Within r²SCAN, an O atom (bonded to 4 In; 2.92 Å from the defect) at an O vacancy holding two H (charge +2; as one H on metal and a hydroxyl; the missing O was bonded to 2 In and 1 Ga; nearest metals Ga at 1.8 Å, In at 2.3 Å, In at 2.4 Å, Ga at 3.2 Å and In at 3.4 Å) in low-density amorphous InGaZnO4 (5.24 g/cm³) (remark: not checked against measurements; a learned potential made the glass; without the cell's charged background, about 0.2 eV higher per unit of positive charge; with the core hole its sign may differ) is found to have a ΔEB(O 1s, initial state) with respect to the pristine-film O average of 0.21 eV and a defect-induced initial-state shift in the O 1s binding energy of the same atom of 0.20 eV. An O atom (bonded to 2 In and 1 Ga; 3.05 Å from the defect) at interstitial H (charge -1; as H on metal; nearest metals In at 1.9 Å, In at 2.0 Å, Ga at 2.6 Å, Ga at 3.1 Å and In at 3.1 Å) in amorphous InGaZnO_x (In/Ga/Zn molar ratio 2/2/1) was studied in r²SCAN (remark: not checked against measurements; a learned potential made the glass; usually not the lowest form at this charge; without the cell's charged background, about 0.2 eV higher per unit of positive charge; with the core hole its sign may differ), where its ΔEB(O 1s, initial state) with respect to the pristine-film O average equals -0.30 eV and its defect-induced initial-state shift in the O 1s binding energy of the same atom equals -0.07 eV. An O atom (bonded to 2 In and 1 Ga; 3.85 Å from the defect) at interstitial H (charge +1; as a hydroxyl; nearest metals In at 2.4 Å, Ga at 2.6 Å, In at 2.7 Å, In at 2.9 Å and Ga at 3.2 Å) in In-Ga-O in the amorphous phase (In:Ga at. ratio 3:1) was studied in r²SCAN (remark: not checked against measurements; a learned potential made the glass; without the cell's charged background, about 0.2 eV higher per unit of positive charge; with the core hole its sign may differ), where its ΔEB(O 1s, initial state) with respect to the pristine-film O average equals -0.23 eV and its defect-induced initial-state shift in the O 1s binding energy of the same atom equals 0.10 eV. An O atom (bonded to 3 Ga; 1.43 Å from the defect) at an O vacancy (charge +2; the missing O was bonded to 3 Ga; nearest metals Ga at 1.9 Å, Ga at 2.1 Å, Ga at 2.3 Å, Ga at 3.0 Å and Ga at 3.1 Å) in am-Ga2O3 was studied in r²SCAN (remark: not checked against measurements; a learned potential made the glass; includes a lasting rearrangement of the glass; without the cell's charged background, about 0.2 eV higher per unit of positive charge; with the core hole its sign may differ), where its ΔEB(O 1s, initial state) with respect to the pristine-film O average equals 0.41 eV and its defect-induced initial-state shift in the O 1s binding energy of the same atom equals 0.05 eV.